When Ti6Ta2Mo (#147) is calculated with PET-OMat-S (machine-learned potential), the ΔEf is 0.01 eV atom⁻¹.
When I substituting for S (site 2 of 2) in 3R-MoS2 (R3m) (1 in 32) is calculated with rVV10, the calculated largest eigenvalue gap in the neighborhood of the Fermi level is 0.676 eV and the calculated HOMO-LUMO gap is 0.000 eV.
When a neutral Pd vacancy (site 1 of 5) in Y3VPd12 (P4/mmm) (32-atom cell, from the pure elements) is calculated with PET-OMat-S (machine-learned potential), the formation enthalpy is 1.57 eV.
We ran PBEsol on Fe6Co4PdNi (#99) and found that its bulk modulus B0 is 211 GPa.
When Ta2NiS4 (#164) is calculated with rVV10, the D(E) averaged from about 0.2 eV below to about 0.2 eV above EF is 0.537 states/eV per atom, the spin polarisation in the vicinity of the Fermi level is 26.28 %, the highest spin moment of any atom is 0.448 Bohr magnetons, the magnetocrystalline anisotropy energy (MAE, easy axis positive) is -0.030 meV/atom, the MCA energy density (+ easy axis, − easy plane) is -0.280 MJ/m³ and the orbital contribution to the magnetic moment of the most magnetic element is 0.043 Bohr magnetons.
When a neutral O vacancy defect in Zr5Ge3O (#193) (36-atom host supercell, chemical potentials taken from the elemental phases) is calculated with HSE06 (remark: doubtful: it includes the strain energy of another functional's geometry), the formation enthalpy is 4.93 eV.
When AuSnAs (#5) is calculated with LAK, the calculated electronic band gap is 0.24 eV.
We ran HISS on Gd3InO6 (Cmc21) and found that its calculated largest eigenvalue gap in the neighborhood of the Fermi level is 4.888 eV, its calculated HOMO-LUMO gap is 4.888 eV and its highest spin moment of any atom is 6.937 Bohr magnetons.
When the (001) surface of CaZnP (C2/m) (6.3 Å film) is calculated with HSE06, the valence band maximum below the vacuum level is 3.23 eV.
When a neutral Al vacancy (next to 6 Al, 6 Pt and 1 Rh) in RhPt3Al4 (R3) (32-atom cell) is calculated with HISS, the D(E) averaged from about 0.4 eV below to about 0.4 eV above EF is 0.347 states/eV per atom.
We ran SOGGA on LaYBi(001) surface (#139) (8.9 Å thick) and found that its calculated electronic band gap is 0.00 eV.
When Bi substituting for Ca in orthorhombic CaVO3 (Pnma) (1 in 8) is calculated with r²SCAN (remark: doubtful: the cells may be in different spin or electronic states, so their differences needn't come from the stated change), the net spin magnetic moment per cell is 9 Bohr magnetons.
When a Mn substitutional on vanadium (site 2 of 7) in V15Co (#65) (3.33% Mn-doped) is calculated with PBEsol, the D(E) averaged from about 0.4 eV below to about 0.4 eV above EF is 1.364 states/eV per atom.
We ran PBEsol+D3(BJ) on a Ca substitutional on Ba in NiAs-type baria (1/18 substitution) (remark: doubtful: it includes the strain energy of another functional's geometry) and found that its energy of substitution is -0.09 eV.
We ran HSE06 on the (110) surface of TaV2Ru (F-43m) (8.6 Å film) and found that its work function is 4.70 eV.
We ran HSE06 on a N substitutional on O in double perovskite Ba2MgUO6 (1/18 substitution) (remark: doubtful: it includes the strain energy of another functional's geometry) and found that its energy of substitution is 5.66 eV.
We ran r²SCAN on a neutral Ag vacancy defect in ScAgTe2 (#113) (32-atom host supercell, chemical potentials taken from the elemental phases) and found that its formation enthalpy is 0.51 eV.
We ran HSE06 on the (001) facet of rubidium tetrabromoaurate(III) (#14) (4.4 Å thick) and found that its ⟨dNN⟩ is 2.635 Å, its film thickness (nucleus to nucleus) is 2.946 Å and its minimum atomic pair distance r_min is 2.438 Å.
When ScPd6Ga2(010) surface (#12) (9.0 Å thick) is calculated with rev-vdW-DF2, the work function is 4.57 eV.
We ran r²SCAN on CaIrGaAl (C2/m) and found that its minimum atomic pair distance r_min is 2.505 Å.
When Mg7CdSi4 (P-43m) is calculated with MS-PBEl, the mean atomic volume is 21.5 Å3/atom.
We ran r²SCAN on Sr2PtZn (Amm2) and found that its D(E) averaged from about 0.2 eV below to about 0.2 eV above EF is 0.531 states/eV per atom and its mean Fermi velocity ⟨vF⟩ is 4.691 10⁵ m/s.
When zircon-type scandium orthovanadate (#141) is calculated with r²SCAN, the single-crystal elastic constant C33 is 316.5 GPa, the single-crystal elastic constant C44 is 32.91 GPa, the Hill-averaged Poisson ratio is 0.356, the longitudinal sound velocity vl (polycrystalline) is 7.885 km/s, the vt (polycrystal) is 3.724 km/s and the Debye characteristic temperature from elastic data is 547.9 K.
When a Sn substitutional on vanadium in Sc3VO7 (#20) (1/4 substitution) is calculated with r²SCAN, the energy of substitution is 4.90 eV.